{"compound": "NbMo3S3Se5", "space_group": "Cm", "system": "neutral Se vacancy (site 5 of 5), 24-atom cell", "method": "r2SCAN+rVV10", "electronic density of states near the Fermi level (within about 0.4 eV) [states/eV per atom]": 0.386}
{"compound": "Cd5Sn3Se8", "space_group": "R-3m", "method": "GAM", "electronic density of states near the Fermi level (within about 0.4 eV) [states/eV per atom]": 0.155}
{"compound": "NbCo7", "space_group": "Fm-3m", "system": "neutral vacant cobalt site (next to 12 Co), periodic cell with 32 atoms", "method": "r²SCAN", "electronic density of states near the Fermi level (within about 0.4 eV) [states/eV per atom]": 0.741, "spin polarisation in the vicinity of the Fermi level [%]": -63.93, "net magnetic moment of the simulation cell (spin only) [Bohr magnetons]": 37.15, "max. atomic spin moment ms [Bohr magnetons]": 2.071}
{"compound": "Sr2Pt2AlGa3Si2", "space_group": "C2", "method": "r²SCAN", "electronic density of states near the Fermi level (within about 0.4 eV) [states/eV per atom]": 0.370, "enthalpy of mixing ΔH_mix from the I4mm end members SrPtAl2Si and SrPtGa2Si [meV/atom]": 4.718}
{"compound": "LaRuNiGa2", "space_group": "P4/nmm", "method": "optB88-vdW", "electronic density of states near the Fermi level (within about 0.4 eV) [states/eV per atom]": 0.679}
{"compound": "Ti2NbRu6Al3", "space_group": "P-3m1", "method": "r²SCAN", "electronic density of states near the Fermi level (within about 0.4 eV) [states/eV per atom]": 0.687}
{"compound": "L12 PdCu3", "space_group": "Pm-3m", "system": "Ru substituting for Pd, 1 in 8", "method": "r²SCAN", "electronic density of states near the Fermi level (within about 0.4 eV) [states/eV per atom]": 0.480}
{"compound": "SrAgCu2Sb2", "space_group": "P-3m1", "system": "substitutional gallium impurity at the antimony site, substitution level 1/8", "method": "HSE06", "electronic density of states near the Fermi level (within about 0.4 eV) [states/eV per atom]": 0.278}
{"compound": "Ti3AlC", "space_group": "R-3m", "system": "substitutional chromium impurity at the aluminum site, substitution level 1/7", "method": "GGA-PBEsol", "electronic density of states near the Fermi level (within about 0.4 eV) [states/eV per atom]": 0.635}
{"compound": "Ti2CrIr", "space_group": "P4/mmm", "method": "GGA-PBEsol", "electronic density of states near the Fermi level (within about 0.4 eV) [states/eV per atom]": 0.824}
{"compound": "PtPd3In4", "space_group": "R-3m", "system": "neutral hydrogen interstitial, periodic cell with 32 atoms", "method": "GGA-PBEsol", "electronic density of states near the Fermi level (within about 0.4 eV) [states/eV per atom]": 0.344}
{"compound": "TaNbInC", "space_group": "P-6m2", "system": "neutral tantalum on the indium site (next to 6 In and 6 Ta), periodic cell with 32 atoms", "method": "r²SCAN", "electronic density of states near the Fermi level (within about 0.4 eV) [states/eV per atom]": 0.372}
{"compound": "Sc4PAsSb2", "space_group": "P2/m", "system": "neutral As interstitial, 32-atom cell", "method": "r²SCAN", "electronic density of states near the Fermi level (within about 0.4 eV) [states/eV per atom]": 0.286}
{"compound": "HfPtTe4", "space_group": "P-3m1", "system": "neutral hafnium on the tellurium site (next to 3 Hf), periodic cell with 24 atoms", "method": "HISS", "electronic density of states near the Fermi level (within about 0.4 eV) [states/eV per atom]": 0.329}
{"compound": "PdAu6Sn", "space_group": "P-6m2", "method": "r2SCAN-L", "electronic density of states near the Fermi level (within about 0.4 eV) [states/eV per atom]": 0.324}
{"compound": "La8Ge5Te", "space_group": "I-4", "system": "neutral vacant germanium site (site 2 of 2), periodic cell with 28 atoms", "method": "r²SCAN", "electronic density of states near the Fermi level (within about 0.4 eV) [states/eV per atom]": 0.825}
{"compound": "HfTa2TiO8", "space_group": "Cm", "method": "SG4", "electronic density of states near the Fermi level (within about 0.4 eV) [states/eV per atom]": 0.276}
{"compound": "MgLa3Al2", "space_group": "P-3m1", "method": "r²SCAN", "electronic density of states near the Fermi level (within about 0.4 eV) [states/eV per atom]": 0.687}
{"compound": "Hf6N5", "space_group": "C2/m", "system": "neutral vacant nitrogen site (site 2 of 3), periodic cell with 33 atoms", "method": "GGA-PBEsol", "electronic density of states near the Fermi level (within about 0.4 eV) [states/eV per atom]": 0.366}
{"compound": "HfTa3C2", "space_group": "P-3m1", "system": "Sc substituting for Hf, 1 in 6", "method": "r2SCAN+SOC", "electronic density of states near the Fermi level (within about 0.4 eV) [states/eV per atom]": 0.492}
{"compound": "B2 LaIn", "system": "neutral vacant lanthanum site, periodic cell with 32 atoms", "method": "vdW-DF-cx", "electronic density of states near the Fermi level (within about 0.4 eV) [states/eV per atom]": 0.796}
{"compound": "Pt2S2SeTe", "space_group": "Cm", "system": "neutral copper interstitial, periodic cell with 36 atoms", "method": "HSE12", "electronic density of states near the Fermi level (within about 0.4 eV) [states/eV per atom]": 0.202}
{"compound": "Zr5Si3", "space_group": "Fmmm", "system": "Mo substituting for Zr (14-fold site), 1 in 20", "method": "r²SCAN", "electronic density of states near the Fermi level (within about 0.4 eV) [states/eV per atom]": 0.846}
{"compound": "MgRh2Zn3", "space_group": "P2_1/m", "method": "r²SCAN", "electronic density of states near the Fermi level (within about 0.4 eV) [states/eV per atom]": 0.366}